Computed values

formula & space group & method & result \\
\hline
ordered Ti2In2.5Al0.5 & P4/m & r²SCAN & volume 19.2 Å³ per atom \\
ScZn2Si2 & C2/m & r²SCAN & states at the Fermi level 0.24 per eV per atom \\
VMo5Si2 & P-4m2 & r²SCAN & mean Bader basin volume (V) 10.1 Å³; mean Bader basin volume (Mo) 14.9 Å³; mean Bader basin volume (Si) 14.9 Å³ \\
Ca2GaSn4 & I4/mmm & r²SCAN & formation energy -0.35 eV per atom \\